Simulation summary

At the DFT-r2SCAN level, CaSn2Bi2 in R-3m, #166 shows a lattice parameter along the a axis of 4.540 Å, a c of 27.44 Å, a theoretical density of 7.074 g/cm^3, a mean distance to the closest neighbouring atom of 3.093 Å and a smallest interatomic separation of 3.045 Å.